First-principles data

Crystal, Case, Method, Remark, Result
zincblende zinc(II) sulfide, "germanium replacing zinc (Ge_{Zn}), charge 0, atom: Zn with 4 S at 2.32 to 2.33 Å, 3.9 Å from the defect", DFT-r2SCAN, -, net Bader charge on Zn in the ground state 0.95 e; defect-induced change in the Bader charge on zinc 0.00 e
hydroxyl-terminated wurtzite ZnO(0001) with bridging OH at a surface density of 5.6 nm⁻², "surface Zn atom (bonded to 3 O, and to O of the adsorbate; 1.3 Å below the adsorbate-free surface's top heavy atom; one of 2 alike) beside intact adsorbed CO2, at a coverage of 0.92/nm²", r2SCAN on r2SCAN+rVV10 geometries, the slab has an unscreened polarization field; a bond of the surface opens, "net Bader charge of the zinc atom in the ground state 1.29 e; Zn Bader charge (core-hole state, incl. hole charge) 1.88 e; spread of initial-state Zn 2p3/2 binding-energy shifts over like sites (maximum minus minimum) 0.08 eV"